Computed values

Compound  Symmetry  System  Theory  Remark  Lowest principal value of the elastic dipole (positive if it expands the crystal) (charge -2, Fermi level at the valence band top) [eV]  Middle principal value of the elastic dipole (positive if it expands the crystal) (charge -2, Fermi level at the valence band top) [eV]  Highest principal value of the elastic dipole (positive if it expands the crystal) (charge -2, Fermi level at the valence band top) [eV]
o-hafnium dioxide  Pca21, orthorhombic  (v_Hf–W_Hf) defect complex, ground-state configuration along the migration path  r²SCAN  a rival form or path lies close; not checked against measurements  3.9  8.1  11.5